DFT results

DD-PBE0 on HSE06 geometries predicts that Fe on B's site in BN (F-43m) (charge 0, spin 5/2, about Td symmetry, nucleus: B with 4 N at 1.53 to 1.58 Å, 2.61 Å from the atom with the most spin, mean of 12 alike) has a ¹¹B Fermi contact term A_iso of 1.69 MHz, an A_dip(¹¹B) (A∥ = A_iso + 2A_dip) of 1.28 MHz, a CQ(¹¹B) of 0.26 MHz and a Voronoi atomic spin population ρ of 0.013 electrons.